* F at the (10-13)[1-210] symmetric tilt grain boundary in hcp Ru, substituting for Ru, 2.25 solute atoms per nm²: r2SCAN shortest F-Ru distance 2.06 Å, Bader charge of the F solute -0.70 e, expansion normal to the boundary, relative to the clean one -0.03 Å